Ga DB (3 N back-bonds) with Ge on the Ga site, SiO2 on polar Al0.25Ga0.75N, near-interface, 0.5 Å deep in Al0.25Ga0.75N, measured from interface 1, its cation face (0001) adjoining SiO2 / DFT-HSE06 (remark: one site in one model; includes a wider rearrangement of the stack; this method missed its lab check) / ε(+1/0) − E_VBM, Al0.25Ga0.75N 2.04 eV
Mg substituted for the threefold-coordinated Al of a dangling bond backed by three N, near the interface of Si3N4 with the polar faces of Al0.25Ga0.75N, 0.7 Å deep in Al0.25Ga0.75N, measured from interface 1, its cation face (0001) adjoining Si3N4 / TASK (remark: one site in one model; one charge is only metastable; the same calculation in HSE06 missed its lab check) / ε(0/-1) − E_VBM, Al0.25Ga0.75N 4.07 eV / ε(-1/-2) − E_VBM, Al0.25Ga0.75N 4.28 eV
N substituting for O near the interface of Al2O3 on Al0.25Ga0.75N(0001), 2.9 Å into amorphous Al2O3 from interface 2 (N face, (000-1), of Al0.25Ga0.75N), site bonded to 3 Al / DFT-HSE06 (remark: one site in one model; a metastable level; its depth differs with its charge; this method missed its lab check) / ε(+1/0) − E_VBM, Al0.25Ga0.75N 0.31 eV / depth of the (+1/0) level below the Al0.25Ga0.75N conduction band minimum 3.40 eV / +1/0 trap level above the valence band edge of amorphous Al2O3 1.11 eV / depth of the (+1/0) defect level below the conduction band edge of amorphous Al2O3 4.32 eV